Calculations on an In₂SbAs(0 1 0) slab in Cm (6.7 Å film) with PBEsol yield an EA of 4.53 eV. With PET-MAD-S 1.6+D3(BJ) (machine-learned potential), we obtain for a tetragonal VLaO₄(1 1 0) slab (7.9 Å film) a γ_surf of 0.93 J/m2. With LDA, we obtain for Hg₃PbCd₂S₃Se₃ in P31m an excess enthalpy over a mechanical mixture of P3m1 CdHgSSe and P3m1 PbHgSSe of -7.562 meV atom⁻¹. Calculations on indium aluminum gallium phosphide (In₂AlGaP₄) in Pm with PBE+D3(BJ) yield a volume of 22.8 Å3/atom. Calculations on zinc blende GaP in F-43m with WC yield a theoretical widest DOS gap near the Fermi level E_F of 1.556 eV and a theoretical energy of the lowest unoccupied state relative to the highest occupied state of 1.556 eV. Experimentally, GaP (F-43m) has a band gap of 2.24 eV (300 K). With PBE, we obtain for the (010) surface of SrTaNO2 in Pmc21 (23.0 Å film) (remark: doubtful: it includes the strain energy of another functional's geometry) a γ_surf of 1.77 J/m2. With PBEsol, we obtain for a neutral vacancy on the In sublattice (V_In) in In-Cu compound In₂Cu in Fm-3m (24-atom cell, Cu-rich) (remark: doubtful) a ΔE_f of 1.34 eV. Calculations on the (11-20) surface of CoAg in P-6m2 (8.0 Å film) with PBEsol yield a WF of 4.29 eV. Calculations on a L10 NiFe(1 1 0) slab (5.2 Å film) with PBEsol yield a γ_surf of 2.77 J/m2. With PET-MAD-S 1.6 (machine-learned potential), we obtain for tungsten chromium molybdenum oxide (W₂CrMoO₁₂) in Amm2 a volume of 14.0 Å3/atom. Calculations on a SnGe₄C(11-20) slab in P3m1 (7.8 Å film) with PBE yield a γ_surf of 0.33 J/m2. With RPBE+D3, we obtain for an Ag₂BrI(11-20) slab in R3m (8.9 Å film) (remark: doubtful: it includes the strain energy of another functional's geometry) a γ_surf of 0.15 J/m2. With PBE+D3(BJ), we obtain for the (010) surface of GeSiO4 in Cmmm (9.2 Å film) an EA of 5.56 eV. With LAK, we obtain for YSc4N5 in I4/m a theoretical min. direct gap of 1.144 eV. Calculations on Ca2CrWO8 in I-4m2 with RPBE yield a polycrystalline shear modulus in the Voigt-Reuss-Hill approximation of 24.87 GPa, a modulus of elasticity (Hill average) of 66.33 GPa and an ω_max(Γ) of the simulation cell of 937.2 1/cm. With LAK, we obtain for scandium titanium aluminum oxide (ScTiAl₂O₆) in R3 (remark: doubtful) a density of states within about 0.4 eV of the Fermi energy of 0.354 states/eV per atom and a DOS spin polarization near E_F of 99.98 %. Calculations on the (10-10) facet of Co-Ni-Al compound CoNi₂Al₃ in P-3m1 (7.0 Å film) with r2SCAN+rVV10 (remark: doubtful: it includes the strain energy of another functional's geometry) yield a γ_surf of 2.42 J/m2. With PET-OMAD-S (machine-learned potential), we obtain for vanadium at the Si position (site 3 of 3) in TaSiC₂ in P3m1 (1 in 9) an energy of substitution of 0.07 eV. With r²SCAN, we obtain for Sn₂Si₄C₅Ge in Cm a density of states within about 0.4 eV of the Fermi energy of 0.054 states/eV per atom. Calculations on the Nb-W-Mo compound Nb₂WMo₂ in R-3m with LDA yield a density of states within about 0.2 eV of the Fermi energy of 0.529 states/eV per atom. With PBE, we obtain for Ti6AlTlN2 in Fm-3m a B_0 of 160 GPa. With HSE06@PBE, we obtain for Na2WO4 in Fd-3m a theoretical band gap of 6.52 eV. With PBEsol, we obtain for Na₃I₂Cl in C2/c a CBM effective mass of 0.30 m0. Calculations on the (11-20) surface of HgCd2S2Se in P3m1 (6.4 Å film) with r²SCAN yield an ionization energy of 5.92 eV.